## tetragonal Heusler FeRh2Sb
r²SCAN results
net magnetic moment μ: 0.90 μB/atom
observed: FeRh2Sb (phase not stated): saturation moment per atom = 0.7 μB (77 K, in 7 kOe)

## silver phosphate in P6_3mc, hexagonal
r²SCAN results
net magnetic moment μ: 0.00 μB/atom